DFT results

crystal, case, method, remark, C_Q(¹¹⁵In) [MHz], EFG asymmetry parameter η
"InGaZnO₄ (amorphous, low density, 5.24 g/cm³)", "In atom (neighbours O at 2.10, 2.15, 2.18, 2.26 and 2.30 Å; H at 1.86 Å; nearest metal Ga at 3.00 Å; 1.86 Å from the defect) at interstitial H (charge -1; as H on metal; nearest metals In at 1.9 Å, In at 2.1 Å, Ga at 3.1 Å, Ga at 3.1 Å and Zn at 3.4 Å)", HSE06 on r2SCAN geometries, "such values missed their lab check, which had only other elements; a learned potential made the glass; usually not the lowest form at this charge", 245, 0.13